Computed values

Calculations on orthorhombic Ca4Ni3Cu (space group Pmm2) with DFT-r2SCAN yield a N_3d(EF) of Ca in states/(eV·Ca atom) of 0.26, a N_3d(EF) of Ni in states/(eV·Ni atom) of 0.57 and a N_3d(EF) of Cu in states/(eV·Cu atom) of 0.067. Calculations on tetragonal Ti5Ga2Ge (space group I4/mcm) with DFT-r2SCAN yield an average atomic basin volume of titanium from Bader analysis of 12.8 Å3, an average atomic basin volume of gallium from Bader analysis of 21.1 Å3 and an average atomic basin volume of germanium from Bader analysis of 25.1 Å3.